| Formula | Symmetry | System | Theory | Remark | Surface energy γ [J/m2] |
|---|---|---|---|---|---|
| YS₂ | P2₁/c | (001) face, d_slab = 11.6 Å | PBEsol | - | 0.88 |
| FeRh₂Al₃ | P4/mmm | (110) face, d_slab = 6.2 Å | PET-OMat-S (machine-learned potential) | - | 1.89 |
| Pb₂CdSe₃ | P3̄m1 | (101̄0) face, d_slab = 7.3 Å | HSE06 | - | 0.32 |
| Y3Co | Pnma | (100) surface, 6.9 Å film | MS1 | doubtful: it includes the strain energy of another functional's geometry | 1.10 |
| Nb₂Pt | I4/mcm | (101) face, d_slab = 6.0 Å | r2SCAN | - | 2.44 |
| LaCN₂F | P2₁/m | (110) face, d_slab = 6.3 Å | PBEsol | - | 0.50 |
| Hf2CrN3 | Immm | (001) surface, 13.8 Å film | PBEsol | - | 2.94 |
| CaRhSn₂ | Cmcm | (001) face, d_slab = 14.9 Å | SCAN+rVV10 | doubtful: it includes the strain energy of another functional's geometry | 1.12 |
| InSeO₃F | P2₁/m | (010) face, d_slab = 10.2 Å | PBEsol | - | 0.31 |
| Co₂Hf₃Si₄ | C2/m | (110) face, d_slab = 7.1 Å | MACE-MPA-0 (machine-learned potential) | - | 2.07 |
| NaZnAsO4 | I-4 | (100) surface, 5.1 Å film | r2SCAN | - | 0.41 |
| MnRuCoGa | F4̄3m | (110) face, d_slab = 6.1 Å | r2SCAN | - | 2.00 |
| BaCdO₂ | Pnma | (001) face, d_slab = 11.9 Å | r2SCAN | - | 0.92 |
| In2Ga3P2Sb3 | Cm | (010) surface, 8.5 Å film | r2SCAN | - | 0.52 |
| Ir₂CuAl₄ | R3̄m | (101̄1) face, d_slab = 10.8 Å | HISS+SOC | doubtful: it includes the strain energy of another functional's geometry | 2.26 |
| Ca₂ZnNAs | P2₁/m | (010) face, d_slab = 7.6 Å | PBEsol | - | 1.04 |